CeNi3Al6 (space group P6/mmm, hexagonal); r2SCAN meta-GGA; net magnetization: 0.0 μB per atom